Simulation summary

With DFT-PBEsol, we obtain for InGa2Bi3 (P3m1) an enthalpy of formation of 0.06 eV/atom.
Calculations on the (010) face of ordered Hf0.5Zr0.5O2 (P21/m) (d_slab = 5.4 Å) with HSE06@PBE yield an IP of 7.77 eV.
With DFT-PBE, we obtain for a Cu dopant on a Ru site (Cu(Ru)) (next to 8 Ga) in Ru6Ga5Al (Pmmm) (8.33% Cu doping) a cell length a of 3.031 Å, a b-axis lattice constant of 6.055 Å, a lattice parameter c of 9.024 Å, a mean dopant-site bond length (CN = 8) of 2.663 Å and a volume change per atom of -0.088 %.
Calculations on the (110) face of TiFeSb (F-43m) (d_slab = 6.2 Å) with DFT-PBEsol yield a net spin moment of 0.34 μ_B/atom.
Calculations on a neutral missing Al atom (v(Al)) (next to 1 N) in Ga4Al2N5P (P3m1) (relative to the pure elements, supercell of 36 atoms) with DFT (LDA) yield a defect formation energy of 0.22 eV.
Calculations on an isolated sheet of Sn3SSe5 with DFT (r2SCAN) (remark: doubtful) yield a CBM depth below vacuum of 5.18 eV.
Calculations on a (100) film of RuCo2 (about 9 Å thick ({10-12} on the underlying hexagonal axes), with Rh for the outermost Co) with DFT (LDA) yield a DOS within ~0.2 eV of EF of 1.502 states/eV per atom, a spin polarization near the Fermi level of -10.83 % and a largest local magnetic moment (spin contribution) of 1.349 μB.
Calculations on LaRu3SiGe (P63/mmc) with DFT-PBEsol yield a cell volume per atom of 16.8 Å³/atom.
With DFT-PBE, we obtain for Nb substituting for Mo (site 1 of 2) in MoSiC2 (P3m1) (1 in 8) a DOS within ~0.4 eV of EF of 0.372 states/eV per atom.
Calculations on the (110) face of GeNiSi (F-43m) (d_slab = 9.8 Å) with DFT-PBE yield a DOS within ~0.2 eV of EF of 0.350 states/eV per atom.
With AM05, we obtain for a (10-10)-cut slab of Fe2Ni (roughly 10 Å in thickness, a {211} face of the cubic parent, outermost iron substituted with manganese) an electron work function of 3.54 eV.
Calculations on Sn3S4Se2 (C2/m) with SevenNet-0+D3(BJ) (machine-learned potential) yield a cell volume per atom of 23.6 Å³/atom.
With DFT (r2SCAN), we obtain for I substituting for Br in SbSeBr (Pnma) (1 in 8) (remark: doubtful: it includes the strain energy of another functional's geometry) a substitutional energy of 0.39 eV.
Calculations on a Ge dopant on a Sb site (Ge(Sb)) (4-fold site) in beta-SbO2 (C2/c) (1 out of 12) with PET-OMat-S (machine-learned potential) yield a substitutional energy of 1.11 eV.
With PBE+D3(BJ), we obtain for In3AlGa2S3Se3 (Cm) a hole effective mass (harmonic mean over directions) of 0.280 m₀ and a mixing energy relative to InGaSSe and InAlSSe in the P3m1 structure of -2.350 meV atom⁻¹.
With DFT-PBE, we obtain for CsKPdBr4 (Pmmm) (remark: doubtful) an electron effective mass of 1.03 m₀.
Calculations on GaBP2 (R3m) with DFT (r2SCAN) yield a polycrystalline shear modulus in the Voigt-Reuss-Hill approximation of 85.96 GPa, an E_Hill of 205.6 GPa, an elastic tensor component C11 of 219.0 GPa, an elastic tensor component C12 of 50.69 GPa, an elastic tensor component C13 of 47.70 GPa and an elastic tensor component C33 of 290.9 GPa.
Calculations on the (111) surface of AuGa2 (Fm-3m) (3.5 Å film) with DFT-PBE (remark: doubtful: it includes the strain energy of another functional's geometry) yield a surface energy per unit area of 0.66 J m⁻².
With DFT (r2SCAN), we obtain for a Se dopant on a Sb site (Se(Sb)) in In3P2Sb (P3m1) (1 out of 4) (remark: doubtful) a substitutional energy of -0.55 eV.
Calculations on Nb4CrN5 (I4/mmm) with DFT (r2SCAN) (remark: not the ground state) yield a DOS within ~0.2 eV of EF of 0.410 states/eV per atom, a spin polarization near the Fermi level of 7.29 % and a largest local magnetic moment (spin contribution) of 2.441 μB.
With PBE0+D3(BJ)-ATM, we obtain for a C dopant on a N site (C(N)) (3-fold site) in Al2InN3 (Cmc21) (1 out of 18) (remark: doubtful) a calculated largest eigenvalue gap in the neighborhood of the Fermi level of 1.629 eV.
Calculations on a neutral Sc antisite on the Y site (Sc(Y)) in YSc2InN4 (Pmm2) (+2% biaxial epitaxial strain on (001) (ordered-phase indexing), 32-atom simulation cell, elemental phases as reference) with AM05 yield a defect formation energy of -0.28 eV.
Calculations on a F dopant on an O site (F(O)) in Cu2OSe (P-4m2) (25% F doping) with DFT-PBE yield a DOS within ~0.4 eV of EF of 0.416 states/eV per atom.
Calculations on ordered RuGe0.5Si0.5 (P21) with MACE-MPA-0 (machine-learned potential) yield a polycrystalline shear modulus in the Voigt-Reuss-Hill approximation of 98.66 GPa and an E_Hill of 246.9 GPa.